Simulation summary

Sb in place of one Ni atom 4.4 Å below the Ni-terminated δ-Ni2Si(100) surface, axes b < a < c by RPBE on rescaled rev-vdW-DF2 geometries (remark: the same calculation in rev-vdW-DF2 missed its lab check on pure metals; the clean slab may be magnetic; run without spin, though it may be magnetic) -> formation energy of substitutional Sb on the Ni site relative to SbH₃(g) − 3/2 H₂(g) and ferromagnetic Ni(s) 2.59 eV
N in place of one Al atom 2.4 Å below the Al(111) surface, N relaxes off the site by r2SCAN+rVV10 on rescaled rev-vdW-DF2 geometries (remark: the same calculation in rev-vdW-DF2 missed its lab check on pure metals; metastable, as a structure with a displaced host atom lies lower) -> energy change on replacing one aluminum atom with nitrogen drawn from gaseous NH₃ less 3/2 H₂, the removed atom going to solid aluminum 1.11 eV, E_seg (vs. equivalent site 4.7 Å deep, negative when this site is preferred) -0.04 eV
In in place of one Co atom 2.1 Å below the Al/Co-terminated CoAl(110) surface by BEEF-vdW on rescaled rev-vdW-DF2 geometries (remark: the same calculation in rev-vdW-DF2 missed its lab check on pure metals; metastable, as a structure with a displaced host atom lies over 1 eV lower) -> formation energy of substitutional In on the Co site relative to InH₃(g) − 3/2 H₂(g) and ferromagnetic Co(s) 0.67 eV, E_seg (vs. equivalent site 4.1 Å deep, negative when this site is preferred) -1.02 eV
substitutional In on one Si site 0.6 Å below the Si-terminated C54-TiSi₂(111) surface, unit cell with a < b < c by BEEF-vdW on rescaled rev-vdW-DF2 geometries (remark: the same calculation in rev-vdW-DF2 missed its lab check on pure metals; the clean surface is partly reconstructed) -> energy change on replacing one silicon atom with indium drawn from gaseous InH₃ less 3/2 H₂, the removed atom going to solid silicon -1.50 eV, E_seg (vs. equivalent site 4.4 Å deep, negative when this site is preferred) -1.37 eV
substitutional Au on the Ru site in amorphous Ru₅₀Ta₅₀, sample mean, one value per site by RPBE on r2SCAN geometries (remark: not checked against measurements; a learned potential made the glass; only 2 sites gave a value) -> substitution energy with bulk Au and bulk Ru as reference states 0.56 eV
substitutional O at the Si site 0.7 Å below the Si/Ti-terminated TiSi(210) surface, axes b < c < a, O relaxes off the site by r2SCAN+rVV10 on rescaled rev-vdW-DF2 geometries (remark: the same calculation in rev-vdW-DF2 missed its lab check on pure metals) -> E_f(O_Si) referenced to H₂O(g) − H₂(g) and solid Si 0.19 eV, E_seg (vs. equivalent site 5.0 Å deep, negative when this site is preferred) -0.40 eV
Si-terminated TaSi₂(101̄2) slab with P substituted at one Si site 4.2 Å below the surface by RPBE on rescaled rev-vdW-DF2 geometries (remark: the same calculation in rev-vdW-DF2 missed its lab check on pure metals) -> energy change on replacing one silicon atom with phosphorus drawn from gaseous PH₃ less 3/2 H₂, the removed atom going to solid silicon 0.11 eV
Si-terminated CoSi₂(111) slab with In substituted at one Si site 1.5 Å below the surface by RPBE on rescaled rev-vdW-DF2 geometries (remark: the same calculation in rev-vdW-DF2 missed its lab check on pure metals; the thin clean slab is slightly more stable with its upper planes slid; metastable, as the impurity lies lower away from the site) -> energy change on replacing one silicon atom with indium drawn from gaseous InH₃ less 3/2 H₂, the removed atom going to solid silicon 0.55 eV, E_seg (vs. equivalent site 6.1 Å deep, negative when this site is preferred) 0.21 eV
substitutional Cu at a lattice site 0.7 Å below the stepped Mo(321) surface by BEEF-vdW on rescaled rev-vdW-DF2 geometries (remark: the same calculation in rev-vdW-DF2 missed its lab check on pure metals) -> energy to replace one molybdenum atom with copper using the elemental solids as reservoirs 0.19 eV, E_seg (vs. equivalent site 4.0 Å deep, negative when this site is preferred) -0.89 eV
substitutional Sb at a lattice site 4.6 Å below the stepped Ir(211) surface by rev-vdW-DF2 (remark: this method missed its lab check on pure metals) -> energy change on replacing one iridium atom with antimony drawn from gaseous SbH₃ less 3/2 H₂, the removed atom going to solid iridium -0.03 eV
single Cu-for-Rh substitution 2.3 Å under the mixed Al–Rh termination of RhAl(110) by rev-vdW-DF2 (remark: this method missed its lab check on pure metals) -> energy to replace one rhodium atom with copper using the elemental solids as reservoirs 1.56 eV, E_seg (vs. equivalent site 4.3 Å deep, negative when this site is preferred) -0.42 eV
Ru in place of one W atom 4.4 Å below the W(110) surface by rev-vdW-DF2 (remark: this method missed its lab check on pure metals) -> energy to replace one tungsten atom with ruthenium using the elemental solids as reservoirs 0.78 eV
single nickel solute atom on a substitutional site 3.6 Å below the (100) surface of copper by r2SCAN+rVV10 on rescaled rev-vdW-DF2 geometries (remark: the same calculation in rev-vdW-DF2 missed its lab check on pure metals) -> E_sub (Ni replacing Cu, vs. solid Cu and FM solid Ni) 0.04 eV, E_seg (vs. equivalent site 5.4 Å deep, negative when this site is preferred) 0.00 eV
W_Ir in IrSi(011) (Si-terminated, site depth 3.5 Å), indices refer to a cell with b < a < c by BEEF-vdW on rescaled rev-vdW-DF2 geometries (remark: the same calculation in rev-vdW-DF2 missed its lab check on pure metals) -> energy to replace one iridium atom with tungsten using the elemental solids as reservoirs 1.74 eV
As_Mo in MoSi₂(101̄1) (hexagonal, Si termination, site depth 4.6 Å) by rev-vdW-DF2 (remark: this method missed its lab check on pure metals) -> energy change on replacing one molybdenum atom with arsenic drawn from gaseous AsH₃ less 3/2 H₂, the removed atom going to solid molybdenum 3.83 eV
single nitrogen solute atom on a substitutional site 5.2 Å below the (110) surface of rhodium, optimized geometry has N off its nominal site by rev-vdW-DF2 (remark: this method missed its lab check on pure metals) -> energy change on replacing one rhodium atom with nitrogen drawn from gaseous NH₃ less 3/2 H₂, the removed atom going to solid rhodium 3.39 eV
C in place of one N atom 2.4 Å below the N-terminated ε-TaN(10-11) surface by rev-vdW-DF2 (remark: this method missed its lab check on pure metals) -> substitution energy (C taken from gaseous CH4 minus 2 H2, N returned to gaseous NH3 minus 3/2 H2) 1.76 eV
substitutional Al on the Ta site in amorphous TaN, sample mean, one value per site by r²SCAN (remark: not checked against measurements; a learned potential made the glass) -> substitution energy with bulk Al and bulk Ta as reference states 0.64 eV
I in place of one Si atom in the top plane of the Ru/Si-terminated CsCl-type RuSi(110) surface, optimized geometry has I off its nominal site by RPBE on rescaled rev-vdW-DF2 geometries (remark: the same calculation in rev-vdW-DF2 missed its lab check on pure metals) -> substitutional formation energy E_f (μ_I from gaseous HI minus 1/2 H₂, μ_Si from bulk solid Si) 0.43 eV, E_seg (vs. equivalent site 4.2 Å deep, negative when this site is preferred) -5.24 eV
Si-terminated ZrSi₂(021) slab with Pt substituted at one Si site 0.4 Å below the surface, axes c < a < b, Pt relaxes off the site by rev-vdW-DF2 (remark: this method missed its lab check on pure metals) -> energy to replace one silicon atom with platinum using the elemental solids as reservoirs -1.07 eV, E_seg (vs. equivalent site 5.3 Å deep, negative when this site is preferred) -1.02 eV
Mg_Cu in CuAl₂(001) (θ phase, Al-terminated, site depth 3.5 Å) by r2SCAN+rVV10 on rescaled rev-vdW-DF2 geometries (remark: the same calculation in rev-vdW-DF2 missed its lab check on pure metals) -> energy to replace one copper atom with magnesium using the elemental solids as reservoirs 1.92 eV
substitutional Hf at the Al site 4.4 Å below the Al/Ir-terminated IrAl(110) surface by RPBE on rescaled rev-vdW-DF2 geometries (remark: the same calculation in rev-vdW-DF2 missed its lab check on pure metals) -> energy to replace one aluminum atom with hafnium using the elemental solids as reservoirs 0.29 eV
single antimony solute atom on a substitutional site 0.7 Å below the (101̄0) surface of ruthenium, optimized geometry has Sb off its nominal site by r2SCAN+rVV10 on rescaled rev-vdW-DF2 geometries (remark: the same calculation in rev-vdW-DF2 missed its lab check on pure metals) -> energy change on replacing one ruthenium atom with antimony drawn from gaseous SbH₃ less 3/2 H₂, the removed atom going to solid ruthenium -3.12 eV, E_seg (vs. equivalent site 4.6 Å deep, negative when this site is preferred) -2.68 eV
one N dopant at a first-layer Ti lattice site of the Ti(0001) slab, optimized geometry has N off its nominal site by rev-vdW-DF2 (remark: this method missed its lab check on pure metals; magnetic, but relaxed without spin) -> energy change on replacing one titanium atom with nitrogen drawn from gaseous NH₃ less 3/2 H₂, the removed atom going to solid titanium -1.79 eV, E_seg (vs. equivalent site 4.5 Å deep, negative when this site is preferred) -1.18 eV
single F_Si defect in the first atomic layer of Ni/Si-terminated NiSi(111), off-site relaxation of F, indices for a cell with b < a < c by rev-vdW-DF2 (remark: this method missed its lab check on pure metals; metastable, as the impurity lies lower away from the site) -> substitutional formation energy E_f (μ_F from gaseous HF minus 1/2 H₂, μ_Si from bulk solid Si) 0.13 eV, E_seg (vs. equivalent site 4.9 Å deep, negative when this site is preferred) -2.58 eV
single hafnium solute atom on a substitutional site 4.6 Å below the (110) surface of tantalum by r2SCAN+rVV10 on rescaled rev-vdW-DF2 geometries (remark: the same calculation in rev-vdW-DF2 missed its lab check on pure metals) -> energy to replace one tantalum atom with hafnium using the elemental solids as reservoirs 0.40 eV
Si-terminated (112) slab of tetragonal WSi₂ with Ni substituted at one Si site 2.5 Å below the surface by r2SCAN+rVV10 on rescaled rev-vdW-DF2 geometries (remark: the same calculation in rev-vdW-DF2 missed its lab check on pure metals; metastable, as a structure with a displaced host atom lies lower) -> E_sub (Ni replacing Si, vs. solid Si and FM solid Ni) 1.01 eV, E_seg (vs. equivalent site 4.4 Å deep, negative when this site is preferred) -0.56 eV
W_Nb in NbSi₂(101̄2) (Si-terminated, site depth 4.1 Å) by r2SCAN+rVV10 on rescaled rev-vdW-DF2 geometries (remark: the same calculation in rev-vdW-DF2 missed its lab check on pure metals) -> energy to replace one niobium atom with tungsten using the elemental solids as reservoirs 0.79 eV
single tin solute atom on a substitutional site 2.3 Å below the (111) surface of palladium by rev-vdW-DF2 (remark: this method missed its lab check on pure metals) -> E_f(Sn_Pd) with μ_Sn from solid α-Sn and μ_Pd from solid Pd -2.36 eV, E_seg (vs. equivalent site 4.5 Å deep, negative when this site is preferred) -0.15 eV
substitutional Ta at the Al site 2.1 Å below the Al/Ni-terminated NiAl(110) surface by r2SCAN+rVV10 on rescaled rev-vdW-DF2 geometries (remark: the same calculation in rev-vdW-DF2 missed its lab check on pure metals) -> energy to replace one aluminum atom with tantalum using the elemental solids as reservoirs 1.13 eV, E_seg (vs. equivalent site 4.2 Å deep, negative when this site is preferred) -0.34 eV
single Ag-for-Sc substitution 2.6 Å under the mixed Al–Sc termination of Al₃Sc(111) by rev-vdW-DF2 (remark: this method missed its lab check on pure metals) -> energy to replace one scandium atom with silver using the elemental solids as reservoirs 2.09 eV, E_seg (vs. equivalent site 4.9 Å deep, negative when this site is preferred) -0.62 eV
substitutional Rh on the Ta site in amorphous Ta₄₀W₃₅Si₂₅, sample mean, one value per site by PBEsol on r2SCAN geometries (remark: not checked against measurements; a learned potential made the glass; only 2 sites gave a value) -> substitution energy with bulk Rh and bulk Ta as reference states -0.28 eV